DFT results

DFT (LDA) predicts that polar orthorhombic Hf0.5Zr0.5O2 (space group 29) with cation-site Zn at 3.12% and compensating O vacancies on 1.56% of the O sublattice (epitaxially strained to the (001) plane of the polar phase at -2% biaxial strain, in its own lowest-energy orientation, single Zr16Hf15ZnO63 SQS) (remark: not checked against measurements) has a shortest pseudocubic lattice parameter of 4.895 Å, a pseudocubic lattice parameter bpc, with apc ≤ bpc ≤ cpc of 5.086 Å and a largest of the three pseudocubic cell lengths of 5.213 Å.
DFT (r2SCAN) predicts that titanium monoaluminide [P4/mmm, #123] (L1_0 structure, equibiaxial tension in the (100) plane, stress-free along the normal) (remark: run without spin, though a magnetic state lies lower at the highest stress) has a minimum phonon frequency over q-points commensurate with a small supercell at a biaxial strain of 9% (excluding acoustic modes at Γ, imaginary given as negative) of 2.60 THz.